Computed values

| Crystal | Case | Method | Remark | Result |
|---|---|---|---|---|
| aluminum nitride | point defect C_Al, q = 0, S = 1/2, approximate Cs symmetry | DD-PBE0 on HSE06 geometries | - | net spin on all the Al atoms 0.17 electrons; net spin on all the C atoms 0.64 electrons; net spin on all the N atoms 0.19 electrons |
| alpha-alumina | (C_Al + N_O) complex, -1 charge state, S = 1/2, symmetry close to C1 | PBEsol on HSE06 geometries | this charge is never the stable one | net spin on all the Al atoms 0.10 electrons; net spin on all the C atoms 0.59 electrons; net spin on all the N atoms 0.11 electrons; net spin on all the O atoms 0.21 electrons |